Within PBEsol+D3(BJ), InAl3Te4 [P63mc] is found to have a CBM effective mass of 0.30 m0.
tricarbon disulfide (C3S2) [Cmce, #64] was studied in rev-vdW-DF2, where its CBM effective mass equals 1.32 m0.
Zn3MgSe4 [P-43m, #215] was studied in mBEEF, where its CBM effective mass equals 0.16 m0.
Within LDA, HgK2SiTe4 [P4/nbm, #125] (100% unlike-species pairs, P-42m ordering) is found to have a CBM effective mass of 0.24 m0.